With r2SCAN, we obtain for the neutral H interstitial (H<sub>i</sub>) in rhombohedral Cd<sub>2</sub>SSe (space group No. 166) (28-atom supercell) an average DOS within approximately ±0.4 eV of the Fermi level of 0.073 states/eV per atom.
With PBEsol, we obtain for a (10-10)-oriented wurtzite cadmium telluride surface (thickness t = 7.9 Å) a surface energy σ of 0.24 J/m2.
Calculations on a neutral N vacancy (VN) (next to 2 Ga, 1 Sc and 1 Y) in monoclinic AlYGaScN<sub>4</sub> (space group No. 6) (32-atom supercell, referenced to the pure elements) with r2SCAN yield a formation energy of 3.16 eV.
With PBEsol, we obtain for a (100)-oriented orthorhombic PbSnGe<sub>2</sub> surface (space group No. 31) (thickness t = 4.4 Å) a mean NN distance of 2.656 Å, a vertical distance between the film's topmost and bottommost nuclei of 2.927 Å and a minimum nearest-neighbour distance of 2.628 Å.